## NaCrZrF7 (space group #12)
r2SCAN+U results
ΔEf: -3.43 eV/atom